Calculated properties

According to r2SCAN with HSE06 band edges + a polaron self-interaction correction, Ba<sub>Hf</sub> in ferroelectric orthorhombic HfO<sub>2</sub> (remark: a charge may not be stable; the host's gap may be too narrow; the carriers probably lie mostly on the host's atoms) has a (1-/2-) thermodynamic transition level above the valence band edge of 1.65 eV and a (1-/2-) thermodynamic transition level below the conduction band edge of 4.44 eV.

At the PBEsol + a wind-force scattering model level, the migration of a substitutional W impurity atom into a neighboring V_Rh in cubic Rh (#225) (jump vector (0, 0.5, 0.5) in fractional coordinates, jump length 2.69 Å) (remark: the same calculation in r2SCAN missed its lab check; its sign is often wrong in transition metals) shows a wind effective valence times resistivity, K, with the current parallel to the atomic jump (negative sign for a wind force along the electron flow) of 127 μΩ cm.

At the ωB97M-V//ωB97X-D3(BJ) level, gaseous AlF3 (name: aluminium trifluoride) shows an energy of the optimised cation relative to the vertically ionised molecule of -0.66 eV and an anion relaxation energy (E<sub>relaxed</sub> − E<sub>neutral</sub> geometry) of -0.67 eV.

At the PBE0-D3(BJ) on r2SCAN+rVV10 geometries level, the reaction Si-C + H2S → Si-SH + H-C of one molecule with one Si-C bond in a-SiCN:H with 39 at.% H (modeled as Si<sub>36</sub>N<sub>22</sub>C<sub>28</sub>H<sub>54</sub>) (mean value for 3 representative bonds) (remark: barely checked against measurements; the glass is a bond-switching model; probably about 0.2 eV too low, to judge by coupled cluster on molecules; many such bonds gave no path) shows a TS energy (relative to the isolated molecule and bare glass) of 2.49 eV and an energy barrier relative to the most stable pre-reaction complex at the bond of 2.16 eV.

At the HSE06 hybrid DFT level, N<sub>O</sub> in rutile GeO<sub>2</sub> (#136) (charge 0, spin 1/2, about C2v symmetry, nucleus: O with 3 Ge at 1.88 to 1.92 Å, 2.69 Å from the atom with the most spin, mean of 4 alike) shows a ¹⁷O A-tensor eigenvalue of smallest magnitude of -3.09 MHz, a ¹⁷O A-tensor eigenvalue of intermediate magnitude of -3.34 MHz, an oxygen-17 hyperfine interaction tensor eigenvalue farthest from zero of -13.4 MHz and a core-polarisation term of the isotropic ¹⁷O HFCC of 2.35 MHz.

At the harmonic transition-state theory on rev-vdW-DF2 level, *CH<sub>3</sub>NHCH → *CH<sub>3</sub>NHC + *H over W(110) (remark: this method missed its lab check on barriers) shows a 200 °C forward rate constant, log10(k/s⁻¹) of 11.2, a 300 °C forward rate constant, log10(k/s⁻¹) of 11.5, a 400 °C forward rate constant, log10(k/s⁻¹) of 11.8 and a log10 of the backward rate constant in site⁻¹ s⁻¹ at 300 °C and unit coverages of 5.4.

According to r2SCAN on r2SCAN+rVV10 geometries, a free-standing (101) film of 6 cation layers cut from tetragonal (P42/nmc) HfO2 (indexed on a 3.6 × 3.6 × 5.2 Å cell, bare, doped with 2 Sm for Hf and 1 O vacancy per 45 Å² cell, dopants in the second cation layer) (remark: the same calculation in r2SCAN+rVV10 missed its lab check; the doped film is only metastable; the doped film is only metastable with the dopants in the middle) has a segregation energy from the film's middle (negative if favorable) of -0.511 eV per Sm.

According to r2SCAN-D4//PBE0-D3(BJ), the gas-phase reaction Ru(dmpd)2 → Ru(CH3C(CH2)CHC(CH2)CH2) + Hdmpd (Hdmpd: 2,4-dimethyl-1,3-pentadiene, dmpd: 2,4-dimethylpentadienyl) (remark: not checked against measurements) has an enthalpy change for the reaction at 298 K of 401.3 kJ/mol.

At the ωB97M(2)//PBE0-D3(BJ) level, the gas-phase reaction [GaHCl2]2 → 2 GaHCl2 (remark: not checked against measurements) shows a dissociation enthalpy at 298 K of 98.4 kJ/mol.

According to B3LYP-D4/C-PCM, the cleavage of the Si–O bond by NH<sub>3</sub> in water for the Si(OH)<sub>2</sub>F-OSiH<sub>3</sub> cluster model of SiO<sub>2</sub> (plus 3 explicit H2O, etchant conc. 1 M, proceeding associatively) (remark: this method missed its lab check) has a free-energy increase ΔG at 25 °C between the two states identified by ωB97M-V as setting the barrier of 101.5 kJ/mol.

According to transition-state theory on rev-vdW-DF2//r2SCAN+rVV10, H2 adsorbed on amorphous SiO2 with 4.1 OH per nm², carrying the product of O-H* + WF6 → O-WF5* + HF (1.45 nm² cell) (remark: not checked against measurements; one patch of a glass that a learned potential made; the reference surface relaxed to a lower form; the slab has a lower form) has a log10 of the molecular desorption rate constant in s⁻¹ at 250 °C of 12.9, a log10 of the molecular desorption rate constant in s⁻¹ at 350 °C of 12.9 and a log10 of the molecular desorption rate constant in s⁻¹ at 450 °C of 12.8.

According to r2SCAN meta-GGA, Al/Nb-terminated A15 Nb3Al(100) with a flat, clean surface ((1×1) surface cell) has a top interlayer relaxation Δd<sub>12</sub> (negative = contraction) of -17.2 %.

At the r2SCAN meta-GGA level, the O<sub>N</sub>–C<sub>Si</sub> complex in beta-Si<sub>3</sub>N<sub>4</sub> (charge +1, Cs symmetry, local vibrational mode: the highest of 3, mainly a stretch of N-C) shows a harm. freq. of 1286 1/cm, a harmonic wavenumber ν̃ with the defect's carbon-12 atom replaced by carbon-13 of 1255 1/cm and a harmonic LVM frequency for ¹⁵N instead of ¹⁴N at one nitrogen located 1.38 Å from the defect carbon of 1277 1/cm.

At the r2SCAN-D4//ωB97X-D3(BJ) level, gaseous Al(NMe2)3 (name: tris(dimethylamido)aluminium) (remark: not checked against measurements) shows an adiabatic ionization energy (AIE) of 7.22 eV.

According to a collision-limit estimate on PBE0-D3(BJ), the gas-phase reaction [SnI2]2 → 2 SnI2 (remark: not checked against measurements) has a log10(k∞,max/s⁻¹) at 200 °C of 6.4, a log10(k∞,max/s⁻¹) at 300 °C of 8.7 and a log10(k∞,max/s⁻¹) at 400 °C of 10.3.

According to ωB97M-V/SMD//B3LYP-D4, the reaction in water in which H<sub>2</sub>O<sub>2</sub>, acting with NH<sub>3</sub>, oxidizes the Ge–Si bond of GeH<sub>2</sub>(SiH<sub>3</sub>)-SiH<sub>3</sub> (a molecular model of SiGe) (3 additional explicit water molecules, 1 M preassociated etchant, stepwise oxidation) (remark: this method missed its lab check; the vibrations don't confirm a saddle; ωB97M-V's barriers for Ge and SiGe are far above those from measured etch rates) has an effective activation Gibbs energy at 25 °C (maximum rise above the lowest preceding minimum, reactants included) of 78.0 kJ/mol and a log₁₀(k<sub>TST</sub>/s⁻¹) per bond (25 °C, [preassociated etchant] = 1 M) of -0.9.

At the B3LYP-D4/C-PCM level, the Sn(OH)<sub>3</sub>-OSn(OH)<sub>3</sub> cluster model of SnO<sub>2</sub> at the second transition state of Sn–O cleavage by HF(aq) with H<sub>3</sub>O⁺(aq) (3 further explicit waters, etchant at 1 mol/L, its parts already together, a path on which the metal first binds the new group; at this point: Sn-O breaks) shows a Sn–O_LG distance (LG: leaving group) of 3.138 Å and a magnitude of the imaginary vibrational frequency of 90 1/cm.

According to rev-vdW-DF2//r2SCAN+rVV10, bis(dimethylamino)dimethylsilane adsorbed on clean (111) facet of Pt (A = 1.07 nm² per cell) (remark: this method missed its lab check on desorption; its electronic state is in doubt) has a molecular ΔE<sub>ads</sub> (negative for binding) of -1.58 eV.

According to optB88-vdW//rev-vdW-DF2, SiI<sub>3</sub>CH<sub>3</sub> on Si-terminated Mo<sub>3</sub>Si(110) (remark: the same calculation in rev-vdW-DF2 missed its lab check) has a chemisorption or physisorption energy (negative if bound) of -2.18 eV and a formation energy (gas-phase reference states: CH<sub>4</sub>, SiH<sub>4</sub>, HI, H<sub>2</sub>) of -4.19 eV.

At the r2SCAN with semicore states level, an O atom (bonded to 2 In and 2 Zn at 1.91 to 2.28 Å) in In-Zn-O in the amorphous phase (In:Zn at. ratio 1:1) (quenched structure 2, no defects) (remark: such values missed their lab check; a learned potential made the glass) shows a ¹⁷O quadrupolar coupling constant C_Q of -2.57 MHz.

At the rev-vdW-DF2//r2SCAN+rVV10 level, the reaction Si-H* + MoO2Br2 → Si-Br* + MoHO2Br on H/Si(100)-(2×1) at one H per dimer atom (A = 1.18 nm² per cell) (remark: not checked against measurements) shows a reaction energy with the products still adsorbed, referenced to the separated reactants of 0.06 eV, a ΔE, separated reactants → separated products of 0.50 eV and a reaction energy for desorption of the gaseous product of 0.44 eV.

At the r2SCAN meta-GGA level, V_O in a-In-Zn-O (In:Zn = 2:1) (remark: a learned potential made the glass; not checked against measurements) shows a σ(E<sub>m</sub>,min) over sites, single vacancy hop, q = +2 of 0.21 eV.

At the rev-vdW-DF2 level, the reaction CH2CHCHCH2* + O* → CH2CHCCH2* + OH* on Mo(110) (remark: this method missed its lab check) shows an activation energy relative to the separately adsorbed reactants of 1.38 eV.

At the r2SCAN ΔSCF on r2SCAN+rVV10 geometries level, a Cl atom (bonded to 3 Ru of the surface) of reacted AlMe2Cl (split into CH3Al (on Ru), CH3 (on Ru) and Cl (on Ru)) on uncovered (0001) face of ruthenium (at a coverage of 0.99/nm²) (remark: not checked against measurements; other products may be lower) shows a core-level Cl 2p3/2 binding-energy shift (relative to Cl bonded to Al in gaseous AlMe2Cl, after adding the adsorbate-free surface's work function) of -1.42 eV, an initial-state part of the Cl 2p3/2 shift (relative to Cl bonded to Al in gaseous AlMe2Cl, after adding the adsorbate-free surface's work function) of 2.07 eV and a final-state (screening) part of the Cl 2p3/2 shift (relative to Cl bonded to Al in gaseous AlMe2Cl, after adding the adsorbate-free surface's work function) of -3.49 eV.